Compound, System, Method, Remark, Result
2×1 reconstruction of the Si0.5Ge0.5 (100) surface terminated with one hydrogen per dimerized atom, "reaction Si2H6 → SiH2(SiH3)* + H* (opening one of the surface's Si-Ge bonds), 1.22 nm² supercell", r2SCAN+rVV10, one random arrangement of the alloy, "d_TS(Si–Ge) of the bond formed in the reaction 3.46 Å; d_TS(H–Si) of the bond formed in the reaction 1.74 Å; Si–H separation at the saddle point for the bond that breaks 1.55 Å; Ge–Si separation at the saddle point for the bond that breaks 3.39 Å; lower limit on the imaginary-mode wavenumber at the TS 137 cm⁻¹; ZPE correction to the transition-state energy, relative to the separated reactants 0.00 eV"
otherwise H-covered Ge(001)-2×1, "reaction Si2H6(g) → SiH3* + SiH3* (dissociative adsorption) at the two atoms of one dimer (bare Ge and bare Ge), 2.56 nm² cell", r2SCAN+rVV10, -, "TS bond distance Si-Ge, shorter of the two bonds formed in the reaction 2.83 Å; TS bond distance Si-Ge, longer of the two bonds formed in the reaction 3.43 Å; TS bond length of the Si–Si bond that is cleaved 2.48 Å; minimum possible magnitude of the imaginary frequency at the saddle point 108 cm⁻¹"